Simulation summary

Compound & Case & Functional & Remark & Result \\
\hline
gas-phase reaction Fe(CO)4 → Fe(CO)3 + CO & - & a collision-limit estimate on r2SCAN-D4//PBE0-D3(BJ) & not checked against measurements; a ground state's spin is unsure & log10(k∞,max/s⁻¹) at 200 °C 0.0; log10(k∞,max/s⁻¹) at 300 °C 3.1; log10(k∞,max/s⁻¹) at 400 °C 5.4 \\
gas-phase reaction GeHMe3 → GeHMe2 + Me & - & a collision-limit estimate on r2SCAN-D4//PBE0-D3(BJ) & not checked against measurements & log10(k∞,max/s⁻¹) at 200 °C -15.2; log10(k∞,max/s⁻¹) at 300 °C -9.3; log10(k∞,max/s⁻¹) at 400 °C -5.1 \\
gas-phase reaction GaCl2(SH) → GaCl2 + SH & - & a collision-limit estimate on CCSD(T)//PBE0-D3(BJ) & not checked against measurements & log10(k∞,max/s⁻¹) at 200 °C -19.7; log10(k∞,max/s⁻¹) at 300 °C -13.2; log10(k∞,max/s⁻¹) at 400 °C -8.7 \\
gas-phase reaction Si(CH2tBu)Cl3 → SiCl3 + CH2tBu & - & a collision-limit estimate on ωB97M-V//PBE0-D3(BJ) & not checked against measurements & log10(k∞,max/s⁻¹) at 200 °C -22.1; log10(k∞,max/s⁻¹) at 300 °C -14.7; log10(k∞,max/s⁻¹) at 400 °C -9.5 \\
gas-phase reaction SiCl2(py) → SiCl2 + pyridine & py: pyridine & a collision-limit estimate on ωB97M-V//PBE0-D3(BJ) & not checked against measurements & log10(k∞,max/s⁻¹) at 200 °C 7.5; log10(k∞,max/s⁻¹) at 300 °C 9.4; log10(k∞,max/s⁻¹) at 400 °C 10.7 \\
gas-phase reaction SiMe2(OH)2 → SiMe2(OH) + OH & - & a collision-limit estimate on CCSD(T)//PBE0-D3(BJ) & not checked against measurements & log10(k∞,max/s⁻¹) at 200 °C -43.2; log10(k∞,max/s⁻¹) at 300 °C -32.4; log10(k∞,max/s⁻¹) at 400 °C -24.8 \\
gas-phase reaction SnCl2(NH2Me) → SnCl2 + MeNH2 & - & a collision-limit estimate on r2SCAN-D4//PBE0-D3(BJ) & not checked against measurements & log10(k∞,max/s⁻¹) at 200 °C 6.0; log10(k∞,max/s⁻¹) at 300 °C 8.1; log10(k∞,max/s⁻¹) at 400 °C 9.5 \\
the gas-phase reaction Mg(OEt)2 → Mg(OEt) + OEt & - & a collision-limit estimate on r2SCAN-D4//PBE0-D3(BJ) & not checked against measurements & log10(k∞,max/s⁻¹) at 200 °C -21.0; log10(k∞,max/s⁻¹) at 300 °C -14.0; log10(k∞,max/s⁻¹) at 400 °C -9.0 \\
gas-phase reaction AlMe3(CO) → AlMe3 + CO & - & a collision-limit estimate on CCSD(T)//PBE0-D3(BJ) & not checked against measurements; at the collision or kT/h limit & log10(k∞,max/s⁻¹) at 200 °C 13.0 \\
gas-phase reaction ZnH(iBu) → ZnH + iBu & - & a collision-limit estimate on PBE0-D3(BJ) & not checked against measurements & log10(k∞,max/s⁻¹) at 200 °C -12.0; log10(k∞,max/s⁻¹) at 300 °C -6.6; log10(k∞,max/s⁻¹) at 400 °C -2.9 \\
the gas-phase reaction SnH2Br2 → SnH2Br + Br & - & a collision-limit estimate on CCSD(T)//PBE0-D3(BJ) & not checked against measurements & log10(k∞,max/s⁻¹) at 200 °C -18.8; log10(k∞,max/s⁻¹) at 300 °C -12.6; log10(k∞,max/s⁻¹) at 400 °C -8.2 \\
gas-phase reaction Ba(MeCp)2 → Ba(MeCp) + MeCp & - & a collision-limit estimate on ωB97M-V//PBE0-D3(BJ) & not checked against measurements & log10(k∞,max/s⁻¹) at 200 °C -21.1; log10(k∞,max/s⁻¹) at 300 °C -13.9; log10(k∞,max/s⁻¹) at 400 °C -8.9 \\
gas-phase reaction PCl2(NH2) → PCl2 + NH2 & - & a collision-limit estimate on ωB97M-V//PBE0-D3(BJ) & not checked against measurements & log10(k∞,max/s⁻¹) at 200 °C -19.9; log10(k∞,max/s⁻¹) at 300 °C -13.3; log10(k∞,max/s⁻¹) at 400 °C -8.7 \\
gas-phase reaction CrO2I2 → CrO2I + I & - & a collision-limit estimate on PBE0-D3(BJ) & not checked against measurements & log10(k∞,max/s⁻¹) at 200 °C -1.4; log10(k∞,max/s⁻¹) at 300 °C 1.8; log10(k∞,max/s⁻¹) at 400 °C 4.0 \\
gas-phase reaction Zn(acac)2(NH3) → Zn(acac)2 + NH3 & acac: acetylacetonato & a collision-limit estimate on ωB97M(2)//PBE0-D3(BJ) & not checked against measurements & log10(k∞,max/s⁻¹) at 200 °C 12.2; log10(k∞,max/s⁻¹) at 300 °C 12.9 \\
gas-phase reaction SnCl3(OAc) → SnCl3 + OAc & - & a collision-limit estimate on PBE0-D3(BJ) & not checked against measurements & log10(k∞,max/s⁻¹) at 200 °C -16.5; log10(k∞,max/s⁻¹) at 300 °C -10.2; log10(k∞,max/s⁻¹) at 400 °C -5.7 \\
gas-phase reaction WO2(OEt)2 → WO2(OEt) + OEt & - & a collision-limit estimate on ωB97M(2)//PBE0-D3(BJ) & not checked against measurements & log10(k∞,max/s⁻¹) at 200 °C -29.5; log10(k∞,max/s⁻¹) at 300 °C -20.8; log10(k∞,max/s⁻¹) at 400 °C -14.7 \\
the gas-phase reaction SiCl2(NH2)2 → SiCl(NH2)2 + Cl & - & a collision-limit estimate on CCSD(T)//PBE0-D3(BJ) & not checked against measurements & log10(k∞,max/s⁻¹) at 200 °C -35.2; log10(k∞,max/s⁻¹) at 300 °C -26.0; log10(k∞,max/s⁻¹) at 400 °C -19.6 \\
gas-phase reaction SnH2Cl2 → SnHCl2 + H & - & a collision-limit estimate on CCSD(T)//PBE0-D3(BJ) & not checked against measurements & log10(k∞,max/s⁻¹) at 200 °C -16.6; log10(k∞,max/s⁻¹) at 300 °C -10.7; log10(k∞,max/s⁻¹) at 400 °C -6.6 \\
the gas-phase reaction InFCl2 → InCl2 + F & - & a collision-limit estimate on ωB97M(2)//PBE0-D3(BJ) & not checked against measurements & log10(k∞,max/s⁻¹) at 200 °C -31.4; log10(k∞,max/s⁻¹) at 300 °C -23.0; log10(k∞,max/s⁻¹) at 400 °C -17.1 \\
gas-phase reaction HfEt3 → HfEt2 + Et & - & a collision-limit estimate on PBE0-D3(BJ) & not checked against measurements & log10(k∞,max/s⁻¹) at 200 °C -11.5; log10(k∞,max/s⁻¹) at 300 °C -6.1; log10(k∞,max/s⁻¹) at 400 °C -2.3 \\
gas-phase reaction AlBr3(OH2) → AlBr3 + H2O & - & a collision-limit estimate on CCSD(T)//PBE0-D3(BJ) & not checked against measurements & log10(k∞,max/s⁻¹) at 200 °C 5.2; log10(k∞,max/s⁻¹) at 300 °C 7.2; log10(k∞,max/s⁻¹) at 400 °C 8.5 \\
gas-phase reaction Sc(iBu)3 → Sc(iBu)2 + iBu & - & a collision-limit estimate on CCSD(T)//PBE0-D3(BJ) & not checked against measurements & log10(k∞,max/s⁻¹) at 200 °C -14.2; log10(k∞,max/s⁻¹) at 300 °C -8.1; log10(k∞,max/s⁻¹) at 400 °C -3.9 \\
gas-phase reaction Be(OMe)2 → Be(OMe) + OMe & - & a collision-limit estimate on ωB97M-V//PBE0-D3(BJ) & not checked against measurements & log10(k∞,max/s⁻¹) at 200 °C -39.5; log10(k∞,max/s⁻¹) at 300 °C -29.6; log10(k∞,max/s⁻¹) at 400 °C -22.6 \\
the gas-phase reaction TeMe(nPr) → TeMe + nPr & - & a collision-limit estimate on CCSD(T)//PBE0-D3(BJ) & not checked against measurements; spin-orbit coupling is treated only roughly & log10(k∞,max/s⁻¹) at 200 °C -5.2; log10(k∞,max/s⁻¹) at 300 °C -1.0; log10(k∞,max/s⁻¹) at 400 °C 2.0 \\
gas-phase reaction Zn(NMe2)2 → Zn(NMe2) + NMe2 & - & a collision-limit estimate on PBE0-D3(BJ) & not checked against measurements & log10(k∞,max/s⁻¹) at 200 °C -10.0; log10(k∞,max/s⁻¹) at 300 °C -4.7; log10(k∞,max/s⁻¹) at 400 °C -0.9 \\
gas-phase reaction SiCpMe3 → SiMe3 + Cp & - & a collision-limit estimate on r2SCAN-D4//PBE0-D3(BJ) & not checked against measurements & log10(k∞,max/s⁻¹) at 200 °C -12.7; log10(k∞,max/s⁻¹) at 300 °C -7.0; log10(k∞,max/s⁻¹) at 400 °C -3.1 \\
the gas-phase reaction AuMe3(SMe2) → AuMe3 + Me2S & - & a collision-limit estimate on ωB97M-V//PBE0-D3(BJ) & not checked against measurements & log10(k∞,max/s⁻¹) at 200 °C 5.8; log10(k∞,max/s⁻¹) at 300 °C 8.0; log10(k∞,max/s⁻¹) at 400 °C 9.5 \\
gas-phase reaction Bi(iBu)3 → Bi(iBu)2 + iBu & - & a collision-limit estimate on r2SCAN-D4//PBE0-D3(BJ) & not checked against measurements & log10(k∞,max/s⁻¹) at 200 °C 0.4; log10(k∞,max/s⁻¹) at 300 °C 4.0; log10(k∞,max/s⁻¹) at 400 °C 6.5 \\
gas-phase reaction CrO2(NEt2)2 → CrO2(NEt2) + NEt2 & - & a collision-limit estimate on PBE0-D3(BJ) & not checked against measurements & log10(k∞,max/s⁻¹) at 200 °C -2.9; log10(k∞,max/s⁻¹) at 300 °C 1.3; log10(k∞,max/s⁻¹) at 400 °C 4.2 \\
the gas-phase reaction Bi(CF3)3 → Bi(CF3)2 + CF3 & - & a collision-limit estimate on CCSD(T)//PBE0-D3(BJ) & not checked against measurements & log10(k∞,max/s⁻¹) at 200 °C -2.2; log10(k∞,max/s⁻¹) at 300 °C 1.6; log10(k∞,max/s⁻¹) at 400 °C 4.3 \\
gas-phase reaction Fe(CO)4(NCMe) → Fe(CO)3(NCMe) + CO & NCMe: acetonitrile & a collision-limit estimate on ωB97M(2)//PBE0-D3(BJ) & not checked against measurements; far from the other functionals; a ground state's spin is unsure & log10(k∞,max/s⁻¹) at 200 °C -3.0; log10(k∞,max/s⁻¹) at 300 °C 0.9; log10(k∞,max/s⁻¹) at 400 °C 3.7 \\